Calculated properties

* GaAu2BaGe(100) surface in No. 129, 9.2 Å thick: DFT (PBEsol) density of states within about 0.2 eV of the Fermi level 0.554 states/eV per atom
* Li2Ba2SbBi(11-20) surface in No. 187, 4.9 Å thick: DFT (LDA) (remark: doubtful: it includes the strain energy of another functional's geometry) surface energy 0.58 J/m2